Calculated properties

| compound | symmetry | theory | cell volume per atom [Å³/atom] |
|---|---|---|---|
| Sn5ZrZnO13 | C2/m | HSE06 | 13 |
| Ti6Al2O | Fm-3m | r2SCAN | 15 |